Calculated properties

T2-B2SiTa5 [I4/mcm, No. 140]
functional: WC
D(E) averaged from about 0.4 eV below to about 0.4 eV above E_F: 0.355 states/eV per atom

ordered WReSe0.5Te3.5 [Pm, No. 6]
functional: rSCAN
D(E) averaged from about 0.4 eV below to about 0.4 eV above E_F: 0.366 states/eV per atom

CGe5Si4Ta2 [P3m1, No. 156]
functional: PBEsol
D(E) averaged from about 0.4 eV below to about 0.4 eV above E_F: 0.560 states/eV per atom

CuFe2O6Sr3 [P4/mmm, No. 123]
functional: PBEsol
D(E) averaged from about 0.4 eV below to about 0.4 eV above E_F: 0.428 states/eV per atom
spin polarization near the Fermi level: -58.44 %
largest on-site spin moment: 2.487 Bohr magnetons